In2AlN2Sb [I-4m2] | rev-vdW-DF2 (remark: doubtful) | density of states within about 0.2 eV of the Fermi energy 0.306 states/eV per atom
MoPdSe4 [P2/m, No. 10] | r2SCAN+rVV10 | density of states within about 0.2 eV of the Fermi energy 0.611 states/eV per atom
Al3In2NSb4 [R3m, No. 160] | BLYP | density of states within about 0.2 eV of the Fermi energy 0.141 states/eV per atom
MgCu2SiO4 [P-3m1, No. 164] | optB88-vdW (remark: doubtful) | density of states within about 0.2 eV of the Fermi energy 0.339 states/eV per atom
MoTi [Cmmm, No. 65], shear strain of +1.12% between the [100] and [010] directions | WC | density of states within about 0.2 eV of the Fermi energy 1.144 states/eV per atom | Fermi velocity averaged over the Fermi surface 4.634 10⁵ m/s
Mn8CN [Fm-3m, No. 225] | DFT-PBE (remark: doubtful) | density of states within about 0.2 eV of the Fermi energy 0.941 states/eV per atom | spin polarization P close to the Fermi level 52.17 % | highest spin moment of any atom 3.305 Bohr magnetons
Al4CuNi3 [R-3m, No. 166] | DFT-PBEsol | density of states within about 0.2 eV of the Fermi energy 0.335 states/eV per atom
VNiPd [P4/nmm, No. 129] | BLYP | density of states within about 0.2 eV of the Fermi energy 0.957 states/eV per atom | spin polarization P close to the Fermi level 35.98 % | highest spin moment of any atom 0.884 Bohr magnetons
ordered VZr0.5Ti0.5N2 [Pmm2, No. 25] | DFT-r2SCAN | density of states within about 0.2 eV of the Fermi energy 0.590 states/eV per atom
Ba2Hf2Se3Te3 [P-6m2], at 4 GPa | LDA+SOC | density of states within about 0.2 eV of the Fermi energy 0.270 states/eV per atom
CuS2 [Pnnm] | revPBE | density of states within about 0.2 eV of the Fermi energy 0.467 states/eV per atom
TaNb4N5 [C2/m] | BLYP | density of states within about 0.2 eV of the Fermi energy 0.371 states/eV per atom
ordered Zr0.5Ti0.5SSe [Pm, No. 6], -1.2% (100) biaxial strain | PBE+D3(BJ) | density of states within about 0.2 eV of the Fermi energy 0.161 states/eV per atom | energy relative to the unstrained structure 3.257 meV/atom | average in-plane stress (tensile positive) -1.760 GPa
HfPtSe3Te [P3m1], -2% biaxial strain in the (0001) plane | PBE+D3(BJ) | density of states within about 0.2 eV of the Fermi energy 0.220 states/eV per atom | energy relative to the unstrained structure 8.537 meV/atom | average in-plane stress (tensile positive) -2.887 GPa
ordered Zr0.5Ti0.5Si [Pmc21, No. 26], ε = +2% along [001], all other strain components zero | DFT (LDA) | density of states within about 0.2 eV of the Fermi energy 0.326 states/eV per atom
InHg2AgY4 [R-3m, No. 166] | DFT-r2SCAN | density of states within about 0.2 eV of the Fermi energy 0.747 states/eV per atom
W2VSiGe5 [Cm, No. 8] | DFT-PBE | density of states within about 0.2 eV of the Fermi energy 0.353 states/eV per atom
GaTa2Sc2As [F222, No. 22], +1.6% (010) biaxial strain | DFT (LDA) (remark: doubtful) | density of states within about 0.2 eV of the Fermi energy 0.422 states/eV per atom
β-LiAl [Fd-3m], at 12 GPa | DFT-PBE | density of states within about 0.2 eV of the Fermi energy 0.155 states/eV per atom | Fermi velocity averaged over the Fermi surface 5.223 10⁵ m/s
MoZrN2 [P4/mmm, No. 123] | DFT (LDA) | density of states within about 0.2 eV of the Fermi energy 0.658 states/eV per atom | Fermi velocity averaged over the Fermi surface 4.916 10⁵ m/s
Tl2CaSi2 [P4mm, No. 99], -0.5% (110) biaxial strain | DFT-PBE (remark: doubtful) | density of states within about 0.2 eV of the Fermi energy 0.274 states/eV per atom
Ta3HfC4 [C2/m, No. 12], +2% (100) biaxial strain | MS2 | density of states within about 0.2 eV of the Fermi energy 0.303 states/eV per atom
PtPdFe2 [C2/m] | DFT-PBEsol | density of states within about 0.2 eV of the Fermi energy 0.809 states/eV per atom | Fermi velocity averaged over the Fermi surface 3.575 10⁵ m/s | spin polarization P close to the Fermi level -59.61 % | highest spin moment of any atom 2.905 Bohr magnetons
rock-salt HfN [Fm-3m] | DFT (LDA) | density of states within about 0.2 eV of the Fermi energy 0.309 states/eV per atom
WNb2Ta2Ge5 [R-3m, No. 166] | LAK | density of states within about 0.2 eV of the Fermi energy 0.641 states/eV per atom
ordered Hf0.25Zr0.75C [Pm-3m, No. 221] | DFT-r2SCAN | density of states within about 0.2 eV of the Fermi energy 0.106 states/eV per atom
ordered Ge0.5SiSn0.5C [Imm2, No. 44], +0.75% (010) biaxial strain | PBE+SOC | density of states within about 0.2 eV of the Fermi energy 0.258 states/eV per atom
NbCrCSi [R3m], at 6 GPa | DFT-PBE | density of states within about 0.2 eV of the Fermi energy 0.871 states/eV per atom | Fermi velocity averaged over the Fermi surface 2.672 10⁵ m/s | spin polarization P close to the Fermi level -15.63 % | highest spin moment of any atom 0.542 Bohr magnetons
MnFePt6 [P4/mmm], +0.5% uniaxial strain along [110] | DFT-r2SCAN | density of states within about 0.2 eV of the Fermi energy 0.635 states/eV per atom | spin polarization P close to the Fermi level 6.51 % | highest spin moment of any atom 4.088 Bohr magnetons | energy relative to the unstrained structure 0.300 meV/atom | uniaxial normal stress (compression negative) 1.303 GPa
MoTiGeSi3 [C2, No. 5], biaxially strained by -2.25% in the (001) plane, cell otherwise fixed | RPBE | density of states within about 0.2 eV of the Fermi energy 0.407 states/eV per atom | energy relative to the unstrained structure 15.80 meV/atom | average in-plane stress (tensile positive) -8.251 GPa
ordered CGe0.5Si2.5 [Cm, No. 8] | LAK | density of states within about 0.2 eV of the Fermi energy 0.169 states/eV per atom
C15 Ir2Sc | DFT-PBEsol | density of states within about 0.2 eV of the Fermi energy 0.644 states/eV per atom